DFT results

Calculations on vacancy-mediated Li diffusion in AlSc (Pm$\bar{3}$m, no. 221) (replacing scandium, with a scandium-site vacancy as its partner) with DFT-r2SCAN yield a net Bader charge of the Li atom in the transition state of 0.85 e, a m_Li at the TS of 0 μ_B, a saddle-point relaxation volume of -6.5 Å³, a shortest Li–Al separation in the transition-state geometry of 2.76 Å and a shortest Li–Sc separation in the transition-state geometry of 3.16 Å.
With DFT-r2SCAN, we obtain for the point defect Li$_{W}$ in W (Pm$\bar{3}$n, no. 223) (lowest-energy inequivalent site) a QTAIM atomic charge q(Li) of 0.83 e, a local magnetic moment on Li of 0 μ_B, a relaxation volume ΔV$_{rel}$ of -3.2 Å³ and a shortest lithium-tungsten distance of 2.50 Å.
With DFT-r2SCAN, we obtain for the Mg$_{Ga}$–Li$_{i}$ complex in hexagonal GaN (charge 0, atom: Li with 3 N at 1.94 to 2.00 Å, 1 Mg at 2.30 Å and 5 Ga at 2.32 to 2.46 Å, part of the defect) a ground-state Bader charge of Li of 0.81 e.